Computed values

* interfacial N dangling bond backed by three Ga, with F added, in Al$_{2}$SiO$_{5}$/GaN(0001), distance from interface 2 1.2 Å, within GaN, (000$\bar{1}$) N-face in contact with Al$_{2}$SiO$_{5}$: r2SCAN (remark: one site in one model; one charge is only metastable; a lower structure may be missing; the passivant doesn't stay bonded at the defect; the defect moves or rebonds away from this site; its depth differs with its charge; the same calculation in HSE06 missed its lab check) ε(0/-1) − E$_{VBM}$, GaN -0.47 eV
* oxygen vacancy (V_O) in the vicinity of the Al$_{2}$O$_{3}$/GaN(0001) interface, a-Al$_{2}$O$_{3}$/GaN(0001) Ga-face, interface 1, 1.1 Å into the a-Al$_{2}$O$_{3}$: TASK (remark: one site in one model; a metastable level in HSE06; includes a wider rearrangement of the stack; the same calculation in HSE06 missed its lab check) ε(+1/0) − E$_{VBM}$, GaN 1.58 eV
* vacancy on the Ga site near the interface of HfO$_{2}$ and GaN (0001), d = 0.9 Å from interface 1 into GaN, (0001) Ga-face of GaN abutting HfO$_{2}$, NN: 3 N + 1 O: HSE06 (remark: one site in one model; the defect moves or rebonds away from this site; includes a wider rearrangement of the stack; not converged with the cell's size; this method missed its lab check) ε(+4/+3) − E$_{VBM}$, GaN 0.79 eV, distance below the GaN CBM of the Fermi level at which charge states +4 and +3 have equal formation energy 2.42 eV, (+4/+3) charge transition level above the VBM of amorphous HfO$_{2}$ 1.85 eV, CTL (+4/+3) depth below the a-HfO$_{2}$ CBM 3.71 eV, ε(+3/+2) − E$_{VBM}$, GaN 1.86 eV, distance below the GaN CBM of the Fermi level at which charge states +3 and +2 have equal formation energy 1.35 eV
* Ga vacancy near the SiO$_{2}$/GaN interface, polar faces, 5.9 Å into GaN from interface 1, Ga-face GaN (0001) / SiO$_{2}$, 4-fold N coordination: r2SCAN (remark: one site in one model; not converged with the cell's size; an unsure charge correction; the same calculation in HSE06 missed its lab check) ε(-1/-2) − E$_{VBM}$, GaN 1.18 eV, ε(-2/-3) − E$_{VBM}$, GaN 1.62 eV